[diffusion Monte Carlo on cohesion (with LDA's fixed nodes, against r2SCAN+rVV10)] Li1 Mg1 N1 (#62): DMC correction to the cohesive energy = -0.11 eV/atom
[diffusion Monte Carlo on cohesion (with LDA's fixed nodes, against r2SCAN+rVV10)] Br1 F2 Rb1 (#140): DMC correction to the cohesive energy = -0.20 eV/atom
[diffusion Monte Carlo on cohesion (with LDA's fixed nodes, against r2SCAN+rVV10)] IO3 (C2/m): DMC correction to the cohesive energy = -0.40 eV/atom
[diffusion Monte Carlo on cohesion (with LDA's fixed nodes, against r2SCAN)] TeSe3O8 (Pm): DMC correction to the cohesive energy = -0.15 eV/atom
[diffusion Monte Carlo on cohesion (with LDA's fixed nodes, against r2SCAN)] Cd1 Cl1 F1 (#198): DMC correction to the cohesive energy = -0.08 eV/atom
[diffusion Monte Carlo on cohesion (with LDA's fixed nodes, against r2SCAN)] N1 Na1 O2 Sc2 (#164): DMC correction to the cohesive energy = -0.03 eV/atom
[diffusion Monte Carlo on cohesion (with LDA's fixed nodes, against r2SCAN+rVV10)] Cs2Li2ZrSe4 (C222): DMC correction to the cohesive energy = -0.03 eV/atom
[diffusion Monte Carlo on cohesion (with LDA's fixed nodes, against r2SCAN+rVV10)] Al1 Cl5 N1 P1 (#2): DMC correction to the cohesive energy = -0.07 eV/atom
[diffusion Monte Carlo on cohesion (with LDA's fixed nodes, against r2SCAN)] Al1 As1 O4 (#109): DMC correction to the cohesive energy = 0.04 eV/atom
[diffusion Monte Carlo on cohesion (with LDA's fixed nodes, against r2SCAN+rVV10)] Cl1 F3 O1 (#14): DMC correction to the cohesive energy = -0.37 eV/atom
[diffusion Monte Carlo on cohesion (with LDA's fixed nodes, against r2SCAN)] CaMgSi (Pnma): DMC correction to the cohesive energy = -0.25 eV/atom
[diffusion Monte Carlo on cohesion (with LDA's fixed nodes, against r2SCAN+rVV10)] Ba1 C1 N2 (#140): DMC correction to the cohesive energy = -0.14 eV/atom
[diffusion Monte Carlo on cohesion (with LDA's fixed nodes, against r2SCAN)] NaMgSCl7 (R3): DMC correction to the cohesive energy = -0.03 eV/atom
[diffusion Monte Carlo on cohesion (with LDA's fixed nodes, against r2SCAN)] Li1 S2 Sc1 (#166): DMC correction to the cohesive energy = -0.05 eV/atom
[diffusion Monte Carlo on cohesion (with LDA's fixed nodes, against r2SCAN+rVV10)] SiS2-type BeCl2: DMC correction to the cohesive energy = -0.16 eV/atom
[diffusion Monte Carlo on cohesion (with LDA's fixed nodes, against r2SCAN+rVV10)] O2 Rb1 Sb1 (#15): DMC correction to the cohesive energy = -0.09 eV/atom
[diffusion Monte Carlo on cohesion (with LDA's fixed nodes, against r2SCAN)] B2 Ba1 Be2 O6 (#12): DMC correction to the cohesive energy = -0.07 eV/atom
[diffusion Monte Carlo on cohesion (with LDA's fixed nodes, against r2SCAN)] scheelite-type KIO4: DMC correction to the cohesive energy = -0.11 eV/atom
[diffusion Monte Carlo on cohesion (with LDA's fixed nodes, against r2SCAN+rVV10)] Ba2 Si1 Te4 (#11): DMC correction to the cohesive energy = -0.06 eV/atom
[diffusion Monte Carlo on cohesion (with LDA's fixed nodes, against r2SCAN+rVV10)] hexagonal Li3P: DMC correction to the cohesive energy = -0.05 eV/atom
[diffusion Monte Carlo on cohesion (with LDA's fixed nodes, against r2SCAN)] As4 Si3 (#215): DMC correction to the cohesive energy = -0.03 eV/atom
[diffusion Monte Carlo on cohesion (with LDA's fixed nodes, against r2SCAN)] Ca2 Si1 (#225): DMC correction to the cohesive energy = -0.23 eV/atom
[diffusion Monte Carlo on cohesion (with LDA's fixed nodes, against r2SCAN)] cubic BaZrO3 (#221): DMC correction to the cohesive energy = 0.00 eV/atom
[diffusion Monte Carlo on cohesion (with LDA's fixed nodes, against r2SCAN+rVV10)] Al1 Ca1 H1 Si1 (#156): DMC correction to the cohesive energy = -0.30 eV/atom
[diffusion Monte Carlo on cohesion (with LDA's fixed nodes, against r2SCAN)] Be1 Li1 P1 (#129): DMC correction to the cohesive energy = -0.18 eV/atom
[diffusion Monte Carlo on cohesion (with LDA's fixed nodes, against r2SCAN)] chrysoberyl (BeAl2O4): DMC correction to the cohesive energy = -0.06 eV/atom
[diffusion Monte Carlo on cohesion (with LDA's fixed nodes, against r2SCAN+rVV10)] anti-Ruddlesden-Popper Sr4Sb2O (#139): DMC correction to the cohesive energy = -0.28 eV/atom
[diffusion Monte Carlo on cohesion (with LDA's fixed nodes, against r2SCAN+rVV10)] As2 Be2 Mg1 (#164): DMC correction to the cohesive energy = -0.36 eV/atom
[diffusion Monte Carlo on cohesion (with LDA's fixed nodes, against r2SCAN)] α-cristobalite AlPO4: DMC correction to the cohesive energy = 0.01 eV/atom
[diffusion Monte Carlo on cohesion (with LDA's fixed nodes, against r2SCAN+rVV10)] B1 SrO: DMC correction to the cohesive energy = -0.26 eV/atom
[diffusion Monte Carlo on cohesion (with LDA's fixed nodes, against r2SCAN)] Be1 Ca1 F1 P1 (#129): DMC correction to the cohesive energy = -0.28 eV/atom
[diffusion Monte Carlo on cohesion (with LDA's fixed nodes, against r2SCAN+rVV10)] Be2 Se1 Te1 (#122): DMC correction to the cohesive energy = -0.25 eV/atom